{"compound": "the reaction cyclo[CCCHCHCH]* → CHCHCCCH* on Co/Si-terminated CoSi2(110)", "method": "harmonic transition-state theory on rev-vdW-DF2", "remark": "this method missed its lab check on barriers; the surface itself rearranges; the barrier may be far too high, as the path may not begin at the reactant's lowest pose", "log10 of the forward rate constant in s⁻¹ (200 °C)": -5.6, "log10 of the forward rate constant in s⁻¹ (300 °C)": -2.2, "log10 of the forward rate constant in s⁻¹ (400 °C)": 0.2, "log10 of the backward rate constant in s⁻¹ (300 °C)": 2.4}
{"compound": "reaction Ti(N(CH3)2)2Cl2* + Si* → Ti(N(CH3)2)2Cl* + SiCl* on Si-terminated C49-TiSi2(021) (axes a < c < b)", "method": "harmonic transition-state theory on RPBE//rev-vdW-DF2", "log10 of the forward rate constant in s⁻¹ (200 °C, per site at unit coverages)": 6.1, "log10 of the forward rate constant in s⁻¹ (300 °C, per site at unit coverages)": 7.2, "log10 of the forward rate constant in s⁻¹ (400 °C, per site at unit coverages)": 7.9, "log10 of the backward rate constant in s⁻¹ (300 °C, per site at unit coverages)": 3.8}
{"compound": "dissociation of adsorbed CH₂CHCH into adsorbed CHCHCH and H on Pt(111)", "method": "harmonic transition-state theory on rev-vdW-DF2", "remark": "this method missed its lab check on barriers", "log10 of the forward rate constant in s⁻¹ (200 °C)": 5.7, "log10 of the forward rate constant in s⁻¹ (300 °C)": 7.1, "log10 of the forward rate constant in s⁻¹ (400 °C)": 8.0, "log10 of the backward rate constant in s⁻¹ (300 °C, per site at unit coverages)": 7.0}
{"compound": "the reaction cyclo[C(CH3)CH(O)CHCCH]* → cyclo[C(CH3)CCCHCH(O)]* + H* on Ir(100)", "method": "harmonic transition-state theory on r²SCAN+rVV10//rev-vdW-DF2", "remark": "the same calculation in rev-vdW-DF2 missed its lab check on barriers", "log10 of the forward rate constant in s⁻¹ (200 °C)": 9.3, "log10 of the forward rate constant in s⁻¹ (300 °C)": 10.0, "log10 of the forward rate constant in s⁻¹ (400 °C)": 10.5, "log10 of the backward rate constant in s⁻¹ (300 °C, per site at unit coverages)": 7.6}